Computed values

## amorphous InGaZnO4 quenched at 270 K/ps, O atom (bonded to 2 Ga and 2 Zn; 3.93 Å from the defect) at an O vacancy (charge +2; the missing O was bonded to 2 In, 1 Ga and 1 Zn; nearest metals In at 2.3 Å, Zn at 2.5 Å, In at 3.0 Å, Ga at 3.3 Å and Ga at 3.4 Å)
LAK on r2SCAN geometries results
remark: such values missed their lab check; a learned potential made the glass; includes a lasting rearrangement of the glass
¹⁷O quadrupolar coupling constant C_Q: 3.21 MHz